Calculated properties

## monoclinic GeSi2N4 (#11), substitutional Ga impurity at the Si site (site 2 of 2), 25% Ga
PBEsol+D3(BJ) results
remark: doubtful
net spin magnetisation per cell: 0.470 Bohr magnetons
largest on-site spin moment: 0.227 Bohr magnetons

## monoclinic CaTiF5 (#15), substitutional Pb impurity at the Ti site, 25% Pb
DFT-PBEsol results
net spin magnetisation per cell: 2 Bohr magnetons
largest on-site spin moment: 0.581 Bohr magnetons

## rhombohedral RbTlC2O6 (#148), neutral Tl interstitial, 30-atom cell
DFT-PBEsol results
net spin magnetisation per cell: 0.995 Bohr magnetons
largest on-site spin moment: 0.206 Bohr magnetons

## Zr3GeO8 (I-42m), Li substituting for Zr (8-fold site), 1 in 6
optB86b-vdW results
net spin magnetisation per cell: 3 Bohr magnetons
largest on-site spin moment: 0.442 Bohr magnetons

## orthorhombic K2UO4 (#65), substitutional Nb impurity at the U site, 25% Nb
DFT-r2SCAN results
net spin magnetisation per cell: 1 Bohr magnetons
largest on-site spin moment: 0.215 Bohr magnetons

## Pb2GeBr6 (P-31m), Sb substituting for Pb, 1 in 6
PBEsol+SOC results
remark: doubtful: the cell's symmetry or starting geometry may have kept it from a lower structure
net spin magnetisation per cell: 0.328 Bohr magnetons
largest on-site spin moment: 0.094 Bohr magnetons

## cubic AlN (#225), substitutional Ge impurity at the N site, 1 in 27
DFT-PBEsol results
remark: doubtful
net spin magnetisation per cell: 0.407 Bohr magnetons
largest on-site spin moment: 0.066 Bohr magnetons

## triclinic Ag2CuAsO4 (#1), substitutional Cl impurity at the O site (site 3 of 4), 1 in 16
r²SCAN+rVV10 results
net spin magnetisation per cell: 1 Bohr magnetons
largest on-site spin moment: 0.619 Bohr magnetons